Computed values

monoclinic FeNaO₆Sn₂ [C2/c, monoclinic] | r²SCAN (remark: not the ground state; doubtful) | direction-averaged hole mass m_h (harmonic mean): 2.139 mₑ
rhombohedral AlP [R3̄m, rhombohedral], under an applied pressure of 12 GPa | revPBE+D3(BJ) (remark: doubtful) | direction-averaged hole mass m_h (harmonic mean): 0.427 mₑ
orthorhombic ordered In₀.₂₅Ga₀.₇₅N [Amm2, orthorhombic], -1.5% biaxial strain parallel to (010), zero out-of-plane strain | GLLB-SC | direction-averaged hole mass m_h (harmonic mean): 0.384 mₑ
hexagonal O₂Ti [P6₂22, hexagonal] | PBE (remark: doubtful) | direction-averaged hole mass m_h (harmonic mean): 1.723 mₑ [experimental value: O2Ti (anatase, I41/amd): hole mass 0.8 m_e (298 K)]
trigonal La₃O₆Y [P3m1, trigonal] | LAK (remark: doubtful) | direction-averaged hole mass m_h (harmonic mean): 2.496 mₑ
α-O₅V₂ [Pmmn, orthorhombic] | r²SCAN | direction-averaged hole mass m_h (harmonic mean): 2.581 mₑ
trigonal ordered Na₀.₇₅Li₀.₂₅S [P3̄m1, trigonal] | mBJ (remark: doubtful) | direction-averaged hole mass m_h (harmonic mean): 1.700 mₑ
orthorhombic Al₂As₃In [C222, orthorhombic] | LDA | direction-averaged hole mass m_h (harmonic mean): 0.163 mₑ
orthorhombic ordered Hf₀.₅Ti₀.₅O₂ [Pmc2₁, orthorhombic], +1.5% biaxial strain parallel to (100), zero out-of-plane strain | AM05 | direction-averaged hole mass m_h (harmonic mean): 2.463 mₑ
tetragonal Ba₃O₉Sn₂Ti [P4/mmm, tetragonal] | r2SCAN+rVV10 | direction-averaged hole mass m_h (harmonic mean): 1.812 mₑ
trigonal C₃Si₂Ti [P3m1, trigonal], -1.5% isotropic strain within the (0001) plane | PBE (remark: doubtful) | direction-averaged hole mass m_h (harmonic mean): 0.841 mₑ
monoclinic Ge₆Si₅Sn [C2, monoclinic], +2% isotropic strain within the (010) plane | PBE (remark: doubtful: the gap is so narrow that the bands may be inverted) | direction-averaged hole mass m_h (harmonic mean): 0.060 mₑ
orthorhombic Na₂O₂Pt [Immm, orthorhombic], -1.2% isotropic strain within the (001) plane | LDA | direction-averaged hole mass m_h (harmonic mean): 2.288 mₑ | energy difference ΔE with respect to the unstrained lattice: 2.348 meV atom⁻¹ | ⟨σ_∥⟩ (tension positive): -2.450 GPa
tetragonal MgO₂Pb [P4mm, tetragonal], using the MgSnO₂ cell parameters | LDA | direction-averaged hole mass m_h (harmonic mean): 1.013 mₑ
cubic CaO₄S [F4̄3m, cubic], under an applied pressure of 3 GPa | PBEsol+D3 (remark: doubtful) | direction-averaged hole mass m_h (harmonic mean): 3.548 mₑ
monoclinic Al₂N₆Sc₃Y [C2, monoclinic], +2% isotropic strain within the (001) plane | PBE | direction-averaged hole mass m_h (harmonic mean): 0.412 mₑ | energy difference ΔE with respect to the unstrained lattice: 12.35 meV atom⁻¹ | ⟨σ_∥⟩ (tension positive): 8.550 GPa
monoclinic O₄SiTi [P2, monoclinic], -3% isotropic strain within the (100) plane | PBEsol (remark: doubtful) | direction-averaged hole mass m_h (harmonic mean): 3.040 mₑ
orthorhombic CrO₄V, -1.5% [001] uniaxial strain | PBE (remark: doubtful) | direction-averaged hole mass m_h (harmonic mean): 1.868 mₑ
tetragonal ordered Hf₀.₂₅Zr₀.₇₅O₂ [I4̄2m, tetragonal], +1.6% biaxial strain parallel to (110), zero out-of-plane strain | PBE (remark: doubtful) | direction-averaged hole mass m_h (harmonic mean): 1.415 mₑ
cubic Na₂O [Pn3̄m, cubic] | PBEsol (remark: doubtful) | direction-averaged hole mass m_h (harmonic mean): 0.792 mₑ
orthorhombic O₆Pb₂SnTi [Pmm2, orthorhombic], +1.5% isotropic strain within the (100) plane | PBE (remark: doubtful) | direction-averaged hole mass m_h (harmonic mean): 0.677 mₑ
trigonal Ca₃O₂Se [P3̄m1, trigonal] | LDA (VWN) | direction-averaged hole mass m_h (harmonic mean): 0.523 mₑ
W4Se7S [Cm], -3% biaxial strain in the (001) plane | PBE+D3(BJ) | direction-averaged hole mass m_h (harmonic mean): 0.737 mₑ | energy difference ΔE with respect to the unstrained lattice: 18.33 meV atom⁻¹ | ⟨σ_∥⟩ (tension positive): -5.375 GPa
Ba3SrTa2O9 [P-3m1], +1.6% biaxial strain in the (11-20) plane | r²SCAN (remark: doubtful) | direction-averaged hole mass m_h (harmonic mean): 1.837 mₑ